First-principles data

Crystal, Symmetry, System, Method, Result
Ac2AgLiO4(11-1) surface, "P21, #4", -, r2SCAN, surface energy 0.74 J/m2
AlCo2Fe5, "Pmma, #51", -, r2SCAN, formation energy -0.18 eV/atom
Hf3O12Sc4, "P-1, #2", -, a search for surface states (r2SCAN), calculated part of the gap that surface states fill 0.31 eV; calculated reach of filled surface states into the gap 0.27 eV; calculated reach of empty surface states into the gap 0.04 eV
CeMgNb6O24Sc4, "P-1, #2", element: O, r2SCAN, energy of a vacancy of O in a face 4.33 eV